| formula | symmetry | system | functional | remark | result |
|---|---|---|---|---|---|
| CaSb2F12 | C2, No. 5 | isolated sheet, 2 layers | LDA | doubtful | reciprocal of the direction-averaged inverse hole effective mass 4.925 m₀ |
| Ag2SnTiS4 (110) | Pmn21, No. 31 | 10.5 Å film | PBEsol | - | surface energy σ 0.14 J m⁻² |
| Mg5Pd4In4 (101) | I4/m, No. 87 | 9.9 Å film | vdW-DF2 | - | DOS near E_F (about ±0.2 eV) 0.395 states/eV per atom |
| Na2AgCl3 | Fmmm, No. 69 | - | HSE06 | - | calculated VBM–CBM gap 3.38 eV |
| SnSi2Ge3 | Pm, No. 6 | neutral O in an interstitial position, 24-atom cell, from the pure elements | r2SCAN | doubtful: it includes the strain energy of another functional's geometry | defect formation enthalpy ΔH_f -2.48 eV |
| Y2Al3Si2 (100) | C2/m, No. 12 | 19.8 Å film | r2SCAN | - | DOS near E_F (about ±0.2 eV) 0.400 states/eV per atom |
| AgMnBr3 | C2/m, No. 12 | neutral Mn antisite on the Ag site, 30-atom cell | r2SCAN | - | calculated largest eigenvalue gap in the neighborhood of the Fermi level 2.101 eV; calculated energy separation between the highest filled and lowest empty states 0.064 eV |
| MgCd2Hg2Se5 | I-4m2, No. 119 | - | WC | without LO-TO splitting | maximum zone-center phonon frequency (no LO-TO splitting) 298 cm^-1 |
| Pb4S3Se (100) | P21/m, No. 11 | 7.9 Å film | PBEsol | - | conduction band minimum below the vacuum level 3.43 eV |
| ZnHfN2 | P3m1, No. 156 | C incorporated on the N sublattice (6-fold site), 1 in 18 | optB86b-vdW | doubtful: it includes the strain energy of another functional's geometry | substitution energy 3.21 eV |
| Au2Sn | I4/mmm | - | HSE12s | - | calculated VBM–CBM gap 0.00 eV |
| Ta4Co3 | P6/mmm | - | r2SCAN | - | DOS near E_F (about ±0.4 eV) 1.001 states/eV per atom |
| HfSc5Ru8In2 | P2/m, No. 10 | - | PET-OMat-S (machine-learned potential) | - | polycrystalline shear wave velocity 2.630 km/s; elastic-constant Debye temperature T_D 343.2 K |
| Ba2LaAg6 | - | (10-10)-cut slab, about 7 Å thick ({11-20} on the underlying hexagonal axes), with Cd for the outermost Ag | HISS | - | work function 3.18 eV |
| La2CoRhO6 (11-20) | R-3, No. 148 | 5.6 Å film | PBEsol | - | surface energy σ 1.02 J m⁻² |
| rhombohedral Ni3Se2 (10-10) | R32, No. 155 | 8.6 Å film | PBEsol | - | surface energy σ 1.05 J m⁻² |
| NaLiZnO2 | C2/m, No. 12 | - | PBEsol | - | VRH shear modulus G 28.73 GPa; E_Hill 75.96 GPa; ν_H 0.322; longitudinal wave velocity of the polycrystalline aggregate 5.466 km/s; polycrystalline shear wave velocity 2.800 km/s |
| InGaAlN3 | Pmm2 | - | PBEsol | - | mean atomic volume 12.3 A^3/atom |
| Au2Zn2In | I4/mmm, No. 139 | - | r2SCAN | - | DOS near E_F (about ±0.2 eV) 0.318 states/eV per atom |
| ScZr4N4 (001) | I4/m, No. 87 | 4.5 Å film | r2SCAN | - | DOS near E_F (about ±0.2 eV) 0.416 states/eV per atom |
| HfTaNiSi2 | C2/m | - | r2SCAN | - | minimum interatomic distance 2.227 Å |
| W3B2 (101) | P4/mbm, No. 127 | 8.4 Å film | HSE06 | - | DOS near E_F (about ±0.2 eV) 0.411 states/eV per atom |
| La9ScSn2 | P4/mmm | - | HSE06 | - | DOS near E_F (about ±0.4 eV) 1.070 states/eV per atom |
| Zn2Sn2P3Sb | C2, No. 5 | Bi incorporated on the Sb sublattice, 1 in 4 | SOGGA11 | doubtful: it includes the strain energy of another functional's geometry | substitution energy 0.24 eV |